compound; case; method; partial charge of the reacting Co atom at the transition state from Bader analysis [e]; partial charge of the reacting Mo atom at the transition state from Bader analysis [e]; partial charge of the reacting F atom at the transition state from Bader analysis [e]
clean cobalt (0001) surface; reaction MoF6 → MoF5* + F*, surface cell area 0.84 nm²; r2SCAN+rVV10; 0.05; 2.40; -0.72